Computed values

- RaBaHf2O6 in P63/mmc: hybrid DFT (HSE06) computed band gap 4.78 eV
- CsNiWCl6 in P312: r²SCAN+U+rVV10 (remark: the magnetic order is undecided) site magnetic moment (max.) 1.92 Bohr magnetons, magnetisation μ0M 0.04 T, energy of the lowest non-ferromagnetic order relative to the ferromagnetic state -19 meV per magnetic atom